r²SCAN gives olivine-type Ca2SiSe4 a high-frequency dielectric constant ε∞ (r2SCAN) of 4.67. the study of doping limits (r2SCAN+rVV10, against HSE06's band edges) predicts that C3H3N3S3 in #2 has an E_CBM − E_pin for n-type doping of 0.51 eV and a p-type doping limit above the VBM of 0.37 eV.